Q: What does HSE06 hybrid DFT give for dolomite-type CaSnB$_2$O$_6$?
A: The computed E$_{gap}$ is 5.9 eV.

Task: estimate the r2SCAN meta-GGA result for Tb$_2$CuS$_2$O$_{14}$Te$_2$ (P$\bar{1}$) (remark: 4f levels left out; 4f moments left out).
Answer: rate of change of the band gap with pressure 36.3 meV/GPa, computed volumetric deformation potential of the energy gap -2.09 eV, computed V(∂E$_g$^dir/∂V) -2.11 eV, log-log slope of magnetic moment versus volume -0.08 and bulk modulus −V(∂P/∂V) 57.7 GPa

Q: What does r2SCAN meta-GGA give for Ge$_3$Si$_2$O$_{25}$P$_6$ (P$\bar{3}$1c)?
A: The formation energy per atom is -2.3 eV/atom.

Q: What does r²SCAN+U give for Ti$_2$Fe$_2$LiNa$_2$KSi$_8$O$_{24}$ (Cc)?
A: The μ$_{0M}$ is 0.20 T.

Q: What does r²SCAN+rVV10 shifted to the HSE06 gap give for EuPbI$_4$ (P2/m)?
A: The computed offset of the absorption onset above the band gap is 0.23 eV, the direct absorption onset at α = 10 μm⁻¹ is 5.38 eV, the coefficient of direct absorption for 589 nm light is 0.00 per μm and the ideal solar cell efficiency η (thickness L = 0.5 μm, direct absorption) is 5.0 %.

Q: What does r²SCAN+rVV10 give for La$_4$SiSe$_2$S (P2/m)?
A: The computed E$_{gap}$ is 0.0 eV.

Q: What does r2SCAN meta-GGA give for AlNiMgLa (Cmc2$_1$)?
A: The rigidity modulus is 39.8 GPa, the Young's modulus of elasticity is 99.8 GPa, the negative ratio of transverse to axial strain is 0.25, the density ρ is 5.07 g/cm3, the bulk modulus −V(∂P/∂V) is 67.4 GPa and the elastic anisotropy index Aᵁ is 0.37.

Q: What does r2SCAN meta-GGA give for IrTi$_2$ (I4/mmm)?
A: The N(E$_F$) is 0.38 per eV per atom.

Task: estimate the r²SCAN+rVV10 result for InBiS$_3$ (Pnma).
Answer: magnitude of the In quadrupole coupling constant 111 MHz and highest In NQR frequency 17.6 MHz

Task: estimate the r²SCAN+rVV10 result for PuKH$_2$Br$_8$ (P$\bar{1}$).
Answer: 3p-projected electron count per K site in the occupied bands 6.0, normalized first moment of the occupied K 3p projected density of states about the VBM -12.01 eV, 6d-projected electron count per Pu site in the occupied bands 2.5, 5f-projected electron count per Pu site in the occupied bands 4.9, normalized first moment of the occupied Pu 5f projected density of states about the VBM -1.36 eV and 1s-projected electron count per H site in the occupied bands 0.5

Task: estimate the r²SCAN+rVV10 result for AuIrBa$_2$N (P4/mmm).
Answer: plasma frequency 4.56 eV, rms band velocity at the Fermi level 7.31 ×10⁵ m/s, bulk resistivity × electron mean free path 17.9 ×10⁻¹⁶ Ω m², lowest Drude plasma frequency 3.59 eV, maximum plasma energy ħω_p 6.06 eV and best-axis ρλ 11.2 ×10⁻¹⁶ Ω m²

Q: What does r2SCAN meta-GGA give for GaNi$_2$Mg$_2$ (Immm)?
A: The reflectivity (450 nm) is 50 %, the reflectivity (550 nm) is 57 %, the reflectivity (633 nm) is 56 % and the reflectivity (650 nm) is 56 %.

Task: estimate the r2SCAN meta-GGA result for Ni6GeSb (P4/mmm).
Answer: width of the photon-energy range with hyperbolic dispersion 0.00 eV and interband ε$_2$ averaged over 800–2500 nm 45

Q: What does r²SCAN+rVV10 give for K2Hg2Bi (Immm)?
A: The ε″ (interband, 3 eV) is 9.4 and the ε″ (interband, 5 eV) is 2.1.

Task: estimate the r2SCAN meta-GGA result for Sn$_4$NiY (Cmmm).
Answer: 4d-projected electron count per Y site in the occupied bands 2.2, normalized first moment of the occupied Y 4d projected density of states about E$_F$ -2.34 eV, 3d-projected electron count per Ni site in the occupied bands 9.0, normalized first moment of the occupied Ni 3d projected density of states about E$_F$ -2.31 eV, 5s-projected electron count per Sn site in the occupied bands 1.4 and normalized first moment of the occupied Sn 5s projected density of states about E$_F$ -7.63 eV

Q: What does r²SCAN+rVV10 shifted to the HSE06 gap give for LiNaCsSb (P2$_1$/m)?
A: The computed offset of the absorption onset above the band gap is 0.38 eV, the direct absorption onset at α = 10 μm⁻¹ is 2.20 eV, the coefficient of direct absorption for 589 nm light is 7.3 per μm and the ideal solar cell efficiency η (thickness L = 0.5 μm, direct absorption) is 24.8 %.